With B3LYP-D4/C-PCM, we obtain for the third transition state in the aqueous cleavage of the Si-O bond of Si((CH2)3NH2)(OH)2-OSiH3 (a cluster model of a low-k film or a silane's monolayer) by HF with H3O⁺ (3 further explicit waters, etchant at 1 mol/L, its parts already together, associative path; at this point: Si-O breaks) a Si(central)–O(leaving) bond length of 2.316 angstrom and an imaginary-mode frequency ν_i (magnitude) of 133 cm⁻¹.

With r2SCAN+rVV10, we obtain for the reaction O-H* + TiI4 → O-TiI3* + HI on a-SiO2 (4.1 OH/nm²) (1.45 nm² cell) (remark: one patch of a glass that a learned potential made; the slab has a lower form) a transition-state Bader charge of the reacting O atom of -1.43 e, a transition-state Bader charge of the reacting H atom of 0.51 e, a transition-state Bader charge of the reacting Ti atom of 1.80 e and a transition-state Bader charge of the reacting I atom of -0.55 e.

With HSE06-D3//r2SCAN+rVV10, we obtain for adsorbed WF6 on 4H-SiC(0001):H with every surface Si site bearing one H (coverage 1.02 per nm², intact) (remark: not checked against measurements) an electronic adsorption energy ΔE_ads, exothermic negative of -0.32 eV.

Calculations on the band of the symmetric C-H stretch of CH3 bonded to N (4 modes per cell) at the reacting site after the step Si-H* + HfCp(NMe2)3 → Si-Hf(C5H5)(NMe2)2* + HNMe2 on Si(100)-(2×1), with one H on each dimer atom (1.2 nm² cell) with r2SCAN+rVV10 (remark: not checked against measurements; this method's intensities are noisy on Si and Ge, and weak ones by twofold or more; the product may have lower forms) yield an infrared band strength per cell for out-of-plane polarisation of 59 km/mol.